DFT results

ZrN (zirconium nitride) (space group Fm-3m, no. 225), Br bound to the N vacancy by DFT (r2SCAN) (remark: not checked against measurements; the small cell strains the interstitial, raising its energy) → log10 of the vacancies per host atom needed to trap half of the Br (100 °C) -79.0, log10 of the vacancies per host atom needed to trap half of the Br (400 °C) -43.5, log10 of the vacancies per host atom needed to trap half of the Br (800 °C) -27.1